DFT results

ZrNb2Si6 (space group C222); r2SCAN meta-GGA; electron-phonon coupling constant λ: 0.252; electrons' mean free path at 300 K: 15.64 nm
Ti2C (space group Cmcm), at the lattice parameters of Ti2O; r2SCAN meta-GGA; electron-phonon coupling constant λ: 0.335; electrons' mean free path at 300 K: 6.184 nm